Calculations on V_Zn–Ga_Zn in zincite (zinc oxide) (charge +1, spin 1, about Cs symmetry, nucleus: Zn with 4 O at 1.94 to 2.00 Å, 2.0 Å from the atom with the most spin, mean of 2 alike, the higher in isotropic coupling's size of 2 such) with DD-PBE0 on HSE06 geometries yield a quadrupole coupling constant of ⁶⁷Zn of 17.3 MHz and a Voronoi spin population of the atom of 0.007 electrons.